cubic Zn3CaRb4F12 [Im-3m] | DFT (r2SCAN) | heat of formation -3.04 eV/atom
orthorhombic CuCeTlS3 [Cmcm] | hybrid DFT (HSE06) | calculated energy band gap 1.51 eV
CaLa2ZrO6 [R-3] | DFT (r2SCAN) | K_0 103 GPa
monoclinic Cr(HSeO3)(SeO3)·2H2O [Pc] | r2SCAN+U+rVV10 | opposite-spin valence band edge below the VBM 0.91 eV | spin splitting between the conduction band edges 0.13 eV
GdScH2Br4 [P-6m2] | r2SCAN+rVV10 | paramagnetic Curie–Weiss temperature -19 K
RbGdMgTe3 [Cmcm] | r2SCAN+rVV10 | Gd quadrupolar coupling constant C_Q (absolute value) 213 MHz | maximum gadolinium nuclear quadrupole resonance (NQR) frequency 107 MHz | electric field gradient V_zz at Mg -0.87 ×10²¹ V/m² | EFG asymmetry parameter η at the Mg site 0.20 | Mg quadrupolar coupling constant C_Q (absolute value) 4.18 MHz | maximum magnesium nuclear quadrupole resonance (NQR) frequency 1.24 MHz
tetragonal MoTi2P2 [P4/mbm] | DFT (r2SCAN) | ε_2^inter(3 eV) 14 | ε_2^inter(5 eV) 11
trigonal PaHg2F6 [P-31m] | DFT (r2SCAN) | CIELAB lightness L* 31 | a* value 3 | CIELAB b* -20 | CIELAB chroma C* 20